Formula	Symmetry	Functional	Highest polar LO phonon frequency [1/cm]
Ag3Mn(PO4)2	P-1	r2SCAN+U and HSE06	1184
B2 C2 Mg1	Cmce, orthorhombic	r²SCAN	1302
Bi1 Cu1 La2 S5	Pnma, orthorhombic	r²SCAN	318
Ba2 Mg1 S5 Sn1	Cmc2$_{1}$, orthorhombic	r2SCAN and r2SCAN+rVV10	385
Os1 P1 S1	P2$_{1}$/c, monoclinic	r²SCAN	474
marinite Li$_{2}$Co(SO$_{4}$)$_{2}$	-	r2SCAN+U and HSE06	1249
half-Heusler TiNiGe	F-43m	r²SCAN	328
pyrochlore Ca$_{2}$Ta$_{2}$O$_{7}$	-	r²SCAN	779
F12 Ni1 Ta2	P$\bar{1}$, triclinic	r2SCAN+U+rVV10 and HSE06	744
ordered Mg$_{0.2}$Hg$_{0.4}$Cd$_{0.4}$Se	I$\bar{4}$m2, tetragonal	r2SCAN and r2SCAN+rVV10	313
CuAu-ordered Ga$_{0.5}$Al$_{0.5}$As	-	r²SCAN	394
Be1 Cd4 Te5	I$\bar{4}$, tetragonal	r2SCAN and r2SCAN+rVV10	423